First-principles data

RPBE//r²SCAN+rVV10 run on otherwise hydrogen-covered silicon (111) surface, reaction H2O(g) → OH* + H* (dissociative adsorption) at two neighbouring top atoms (bare Si and bare Si), 1.15 nm² cell (remark: not checked against measurements) finished: E_ads before reaction (negative = bound) = -0.49 eV, energy of the product relative to the separated reactants = -2.49 eV
r²SCAN+rVV10//rev-vdW-DF2 run on reaction Ir(C2H4)2(acac)(g) + 0.05072 (CH3)3CNH2(g) → Ir(s) + 19/23 Hacac(g) + 0.2246 CH3CCH(g) + 2 C2H4(g) + 0.05072 HCN(g) + 8/23 CO(g), Hacac: acetylacetone (enol), acac: acetylacetonate (remark: this method missed its lab check, putting depositions too far uphill) finished: ZPE-uncorrected reaction energy (electronic energies only) = 0.87 eV, ΔG_rxn (200 °C, each gas at 1 bar) = -1.19 eV, ΔG_rxn (300 °C, each gas at 1 bar) = -1.58 eV, ΔG_rxn (400 °C, each gas at 1 bar) = -1.96 eV
r²SCAN-D4//ωB97X-D3(BJ) run on gas-phase dissociative ionization e⁻ + SiMe2(SMe) → SiMe(SMe)⁺ + CH3 + 2 e⁻ (remark: not checked against measurements) finished: thermodynamic threshold energy at 0 K = 9.90 eV
HSE06 (relaxed in HSE06) run on an O vacancy in amorphous In-Ga-Zn oxide (In:Ga:Zn = 3:2:1), 174-atom sample no. 6, Fermi level at the conduction band minimum, against ½O2 (remark: a learned potential made the glass; not checked against measurements) finished: E_form,min + E_mig (long-range), charge +2 = 3.47 eV
HSE06-D3//r²SCAN+rVV10 run on atomic Cl adsorbed on bare α-Al2O3(1-102), coverage 0.82 per nm² (remark: not checked against measurements) finished: adsorption energy E_ads (negative = exothermic) = -1.30 eV, adsorption energy E_ads, with ½ E(Cl2) as the adsorbate reference = 0.01 eV
r²SCAN+rVV10 run on monolayer of SnTe isostructural with SnS, at +4% strain along the armchair axis with the other axis held, uniform polarization reversal at fixed lattice (remark: not checked against measurements) finished: transition barrier between opposite polarization states = 61.88 meV per 4-atom cell
ωB97M-V//r²SCAN+rVV10 run on non-crystalline HfF4, reaction Hf(HCOO)* + F* + HCOOH(g) → Hf(HCOO)2* + HF(g) at a top Hf atom (originally bonded to 6 F), 1.39 nm² cell (remark: not checked against measurements; one site of one small amorphous model) finished: reaction energy of the ligand uptake step = -0.12 eV
r²SCAN-D4//ωB97X-D3(BJ) run on gaseous Co(NH2)2, name: diamidocobalt (remark: not checked against measurements; not a one-electron transition, so may not be a spectrum's first strong band) finished: EA_vert = 0.92 eV
HSE06 ΔSCF on r²SCAN+rVV10 geometries run on InGaZnO4 (amorphous, bare surface), O atom (bonded to C and Si; O-C 1.42 Å, O-Si 1.64 Å) of intact adsorbed Si(OEt)4, coverage 0.86 per nm² (remark: its lab check passed, but had no case like this; one small patch, and a learned potential made the glass; at best metastable, as a reacted form is lower) finished: O 1s binding energy (referenced to the vacuum level of the adsorbate-free surface, calibrated to one measured line) = 537.62 eV, O 1s binding energy shift relative to the substrate peak = 1.57 eV
HSE06 ΔSCF run on polar-oriented Al0.25Ga0.75N with Si3N4 overlayers, N atom (bonded to 3 Si at 1.73 to 1.80 Å; 1.8 Å from the defect's centre; 1.7 Å into the amorphous Si3N4 from the interface at the N face (000-1) of Al0.25Ga0.75N) at a Si dangling bond (backed by three N) (charge +1; 0.6 Å into the amorphous Si3N4 from the interface at the N face (000-1) of Al0.25Ga0.75N) in a stack (remark: atoms' shifts narrowly missed their lab check; one small model of the interface) finished: N 1s core-level shift (CLS) referenced to the same atom in the defect-free cell = 0.62 eV
r²SCAN-D4//ωB97X-D3(BJ) run on gas-phase dissociative electron attachment e⁻ + SiMe3(nPr) → SiMe2(nPr)⁻ + CH3 (remark: not checked against measurements) finished: thermodynamic threshold energy at 0 K = 2.85 eV
HISS run on substitutional B on a threefold-coordinated Si site with three Si neighbors near the HfO2/Si(001) interface, 0.6 Å into the Si from interface 1, the upper (001) face of Si against HfO2 (remark: one site in one model; not checked against measurements) finished: passivation reaction energy (negative if exothermic) exchanging atoms with α-rhombohedral B and Si (Fermi level at mid-gap of Si) = 0.73 eV
optB88-vdW//rev-vdW-DF2 run on the reaction Al(N(CH3)2)3* → Al(N(CH3)2)2* + N(CH3)2* on Al/Ni-terminated NiAl(110) (remark: this method puts whole depositions too far uphill) finished: ΔE_r (each adsorbed species calculated separately) = 0.44 eV
GGA-PBEsol run on wurtzite AlN with La on 16.7% of the cation sites, with the dopants filling adjacent basal planes in turn, stress-free, Al40La8N48 cell finished: longitudinal sound velocity v_33^D = 8.28 km/s
r²SCAN+rVV10 run on Pca2_1 HfO2:(La,Ti) with 12.5% La and 6.25% Ti on the cation sublattice and 3.12% charge-compensating V_O on the O sublattice, stress-free, one quasi-random Hf26La4Ti2O62 cell (remark: the polar phase is strongly distorted) finished: density (ρ) = 9.460 g cm⁻³, effective polar phonon frequency ω_eff = 271 1/cm
GGA-PBEsol run on P at the coincidence interface of Mo(110) with β-Si3N4(0001), one solute atom per 1.05 nm², matched at 15:2 surface cells, rotated by 19.5°, Si3N4 strained by 3.6% and 1.5% (remark: the same calculation in r2SCAN missed its lab check; an idealized interface, with no sites tried inside the Si3N4; the fracture surfaces are metastable; includes a transfer of charge that parted faces wouldn't have) finished: Rice-Wang embrittlement energy per solute atom, signed negative for embrittlers and positive for cohesion enhancers, solute ending up on the Si3N4 fracture surface = 0.51 eV
HSE06 on r²SCAN+rVV10 geometries run on wurtzite AlN with Lu on 50% of the cation sites, stress-free, one quasi-random Al24Lu24N48 cell, lowest unconstrained path found for polarization reversal in 48 formula units finished: calculated band-gap energy (at the transition state) = 3.04 eV
RPBE + Boltzmann transport with electron-phonon scattering run on CsCl-type RuGa (remark: the same calculation in r2SCAN missed its lab check on Hall coefficients for a constant mean free path) finished: ordinary Hall coefficient R_0 in the weak-field limit at 295 K (negative for electron-like carriers) = 1.56 ×10⁻¹⁰ m³/C, 295 K carrier Hall mobility (phonon scattering only) = 12 cm²/Vs
LDA on r²SCAN geometries run on ZnS in P63mc, slip by 1/3[-1-123] on (11-22), between atomic planes 1.22 Å apart (remark: not checked against measurements) finished: unstable stacking fault energy γ_usf with in-plane relaxation also allowed = 1341 mJ/m²
PBEsol ΔSCF on r²SCAN+rVV10 geometries run on clean (110)-oriented RuAl surface, Cl atom (in ClSi; bonded to Si) of reacted SiH2Cl2 (split into ClSi (on Ru), 2 × H (on Ru) and Cl (on Al and Ru)), coverage 1.00 per nm² (remark: its lab check passed, but had no case like this; other products may be lower) finished: Cl 2p3/2 core-electron binding energy (CEBE) from E_F on a scale anchored to one measured line = 199.17 eV
PBEsol on r²SCAN+rVV10 geometries run on ferroelectric o-phase (Pca21) HfO2 (001) layer between two grounded O-terminated RuO2 (100) contacts, 8 cation planes thick, rutile RuO2 strained to fit the film, abrupt single-domain model, polarization counted from cubic fluorite (remark: the same calculation in HSE06 missed its lab check; an electrode reconstructed; sensitive to spin) finished: Schottky barrier for electrons Φ_Bn (P away from the contact) = 3.55 eV, n-type Schottky barrier with polarisation pointing towards the interface = 2.00 eV, hole barrier height for polarization directed away from the interface = 0.79 eV, hole injection barrier at the electrode to which the polarization points = 2.35 eV
transition-state theory on ωB97M-V//r²SCAN+rVV10 run on a-Si3N4 surface bearing 4.3 NH2 groups and 4.3 NH groups per nm², reaction Mo(CO)6 → MoC6O6(NH2)* (in which the surface's Si-N bond parts, with what it took from the surface in brackets) at a full inhibitor layer of butanal (bound by butanal → C4H8O*; 0.9 per nm²), 1.16 nm² cell, gas at 10 Pa (remark: not checked against measurements; from a constrained structure, not a true saddle; its edge-sharing tetrahedra may be unusually reactive; one patch of a glass that a learned potential made; the product can fall back, so it assumes a further step that takes 1 s; the slab has a lower form; with estimated vibrations) finished: log10 of the net rate per site in s⁻¹ at 150 °C, ignoring competing reactions = -15.5, log10 of the net rate per site in s⁻¹ at 250 °C, ignoring competing reactions = -12.6, log10 of the net rate per site in s⁻¹ at 350 °C, ignoring competing reactions = -11.1
B3LYP-D4/C-PCM run on aqueous cleavage of the Si-O bond of SiH2(SiH3)-OH (a cluster model of silicon) by F⁻, 3 further explicit waters, etchant at 1 mol/L, associative path (remark: this method missed its lab check; rough, as its top isn't a saddle) finished: Gibbs free energy at 25 °C of the upper point relative to the lower point (points taken from the ωB97M-V barrier) = 85.7 kJ/mol
CCSD(T)//ωB97X-D3(BJ) run on gaseous SiHF2Cl, name: chlorodifluorosilane finished: vertical ionization energy = 12.88 eV, adiabatic ionization energy = 12.21 eV